| Formula | Space group | Functional | Result |
|---|---|---|---|
| tetragonal LaCo₂B₂N | I4/mmm, #139 | r2SCAN meta-GGA | B–N nearest-neighbor distance 1.49 angstrom; Co–B nearest-neighbor distance 2.08 angstrom; La–N nearest-neighbor distance 2.59 angstrom |
| triclinic PoSe | P1, #1 | r2SCAN+rVV10 | NN Se–Se separation 2.42 angstrom; Po–Se nearest-neighbor distance 2.78 angstrom |
| tetragonal LaNiBi₂ | P4/nmm, #129 | r2SCAN+rVV10 | Ni–Bi nearest-neighbor distance 2.64 angstrom; NN Bi–Bi separation 3.23 angstrom; La–Ni nearest-neighbor distance 3.24 angstrom |
| orthorhombic Au₄Al₃Sn | Pmm2, #25 | r2SCAN meta-GGA | Au–Al nearest-neighbor distance 2.53 angstrom; Au–Sn nearest-neighbor distance 2.70 angstrom |
| cubic Gd₄PdCd | F4̄3m, #216 | r2SCAN meta-GGA | Gd–Pd nearest-neighbor distance 2.89 angstrom; NN Cd–Cd separation 3.13 angstrom; Gd–Cd nearest-neighbor distance 3.33 angstrom |
| tetragonal Pt₇AlSn₂ | I4/mmm, #139 | r2SCAN meta-GGA | Pt–Sn nearest-neighbor distance 2.71 angstrom; Pt–Al nearest-neighbor distance 2.74 angstrom; NN Pt–Pt separation 2.74 angstrom |
| CsTlHfCl6 | P-31c | r2SCAN+rVV10 | Hf–Cl nearest-neighbor distance 2.46 angstrom; Tl–Cl nearest-neighbor distance 3.19 angstrom; Cs–Cl nearest-neighbor distance 3.39 angstrom |
| tetragonal Zr₆CoRh | I4/mmm, #139 | r2SCAN meta-GGA | Zr–Co nearest-neighbor distance 2.82 angstrom; Zr–Rh nearest-neighbor distance 2.82 angstrom; NN Zr–Zr separation 3.13 angstrom |
| monoclinic C₁₈H₁₉BrO₂ | P2₁, #4 | r2SCAN+rVV10 | C–H nearest-neighbor distance 1.08 angstrom; C–O nearest-neighbor distance 1.21 angstrom; NN C–C separation 1.34 angstrom; C–Br nearest-neighbor distance 1.96 angstrom |
| RhF3 | R-3c | r2SCAN meta-GGA | Rh–F nearest-neighbor distance 1.98 angstrom |
| rhombohedral K₂ZnGeBr₆ | R3, #146 | r2SCAN+rVV10 | Zn–Br nearest-neighbor distance 2.33 angstrom; Ge–Br nearest-neighbor distance 2.54 angstrom; K–Br nearest-neighbor distance 3.27 angstrom |
| orthorhombic CoFeSb₄O₁₂ | Cmmm, #65 | r2SCAN+U | Sb–O nearest-neighbor distance 1.98 angstrom; Co–O nearest-neighbor distance 2.05 angstrom; Fe–O nearest-neighbor distance 2.07 angstrom |
| tetragonal Rb₄OBr₂ | I4/mmm, #139 | r2SCAN+rVV10 | Rb–O nearest-neighbor distance 2.66 angstrom; Rb–Br nearest-neighbor distance 3.48 angstrom |
| monoclinic BaPdAuSb₂ | P2₁/m, #11 | r2SCAN+rVV10 | Pd–Sb nearest-neighbor distance 2.67 angstrom; Au–Sb nearest-neighbor distance 2.82 angstrom; Ba–Au nearest-neighbor distance 3.45 angstrom |
| Cu3O2(SeO4) | Cmcm | r2SCAN+U | Se–O nearest-neighbor distance 1.61 angstrom; Cu–O nearest-neighbor distance 1.93 angstrom |
| tetragonal RbPa₂Br₁₁ | I4/mcm, #140 | r2SCAN+rVV10 | Pa–Br nearest-neighbor distance 2.62 angstrom; Rb–Br nearest-neighbor distance 3.58 angstrom |
| monoclinic SiH₂Cl₆ | C2/c, #15 | r2SCAN+rVV10 | H–Cl nearest-neighbor distance 1.31 angstrom; Si–Cl nearest-neighbor distance 2.02 angstrom |
| ZnWF6 | R-3 | r2SCAN+U | W–F nearest-neighbor distance 1.98 angstrom; Zn–F nearest-neighbor distance 2.02 angstrom |
| orthorhombic C₂H₈NO₃P | P2₁2₁2₁, #19 | r2SCAN+rVV10 | H–O nearest-neighbor distance 1.00 angstrom; H–N nearest-neighbor distance 1.04 angstrom; C–H nearest-neighbor distance 1.09 angstrom; P–O nearest-neighbor distance 1.51 angstrom |
| orthorhombic Pd₈Sn₂Sb | Immm, #71 | r2SCAN meta-GGA | Pd–Sn nearest-neighbor distance 2.66 angstrom; Pd–Sb nearest-neighbor distance 2.77 angstrom |
| Y2Hf2Ir3 | R-3m | r2SCAN meta-GGA | Hf–Ir nearest-neighbor distance 2.76 angstrom; Y–Ir nearest-neighbor distance 2.92 angstrom |
| Tl3Bi3PaSe8 | R-3m | r2SCAN+rVV10 | Pa–Se nearest-neighbor distance 2.88 angstrom; Bi–Se nearest-neighbor distance 2.94 angstrom; Tl–Se nearest-neighbor distance 3.24 angstrom |
| BaLaZnNbO6 | P1 | r2SCAN meta-GGA | Nb–O nearest-neighbor distance 1.97 angstrom; Zn–O nearest-neighbor distance 2.09 angstrom; La–O nearest-neighbor distance 2.44 angstrom; Ba–O nearest-neighbor distance 2.63 angstrom |
| tetragonal Fe₂RuRh₉ | P4/mmm, #123 | r2SCAN meta-GGA | Fe–Rh nearest-neighbor distance 2.64 angstrom; NN Rh–Rh separation 2.67 angstrom; Ru–Rh nearest-neighbor distance 2.67 angstrom |
| Bi2CrPaO6 | P1 | r2SCAN+U | Cr–O nearest-neighbor distance 1.95 angstrom; Pa–O nearest-neighbor distance 2.05 angstrom; Bi–O nearest-neighbor distance 2.13 angstrom |
| monoclinic KAgMnBr₄ | P2₁/m, #11 | r2SCAN+U+rVV10 | Mn–Br nearest-neighbor distance 2.48 angstrom; Ag–Br nearest-neighbor distance 2.67 angstrom; K–Br nearest-neighbor distance 3.25 angstrom |
| Pt3Ga5Ge | C2/c | r2SCAN meta-GGA | Pt–Ge nearest-neighbor distance 2.55 angstrom; Pt–Ga nearest-neighbor distance 2.57 angstrom |
| Hf2PtAg3 | P4mm | r2SCAN meta-GGA | Hf–Pt nearest-neighbor distance 2.79 angstrom; Hf–Ag nearest-neighbor distance 2.80 angstrom; NN Ag–Ag separation 2.84 angstrom |
| monoclinic La₂Cu₇Ga₃ | P2/m, #10 | r2SCAN meta-GGA | Cu–Ga nearest-neighbor distance 2.53 angstrom; NN Cu–Cu separation 2.54 angstrom; La–Cu nearest-neighbor distance 2.98 angstrom |
| orthorhombic IrBe₂ | Cmcm, #63 | r2SCAN meta-GGA | NN Be–Be separation 2.33 angstrom; Ir–Be nearest-neighbor distance 2.35 angstrom |
| trigonal SrZn₂P₂ | P3̄m1, #164 | r2SCAN meta-GGA | Zn–P nearest-neighbor distance 2.45 angstrom; Sr–P nearest-neighbor distance 3.06 angstrom |
| monoclinic Y₄Ag₂In₅ | P2/m, #10 | r2SCAN meta-GGA | NN Ag–Ag separation 2.78 angstrom; Ag–In nearest-neighbor distance 2.91 angstrom; NN In–In separation 3.04 angstrom; Y–Ag nearest-neighbor distance 3.07 angstrom |